Computed values

crystal	space group	functional	remark	ΔE vs. P21/m order [meV atom⁻¹]
Al3Ni2Co	P2/m	LAK	doubtful: it includes the strain energy of another functional's geometry	3.987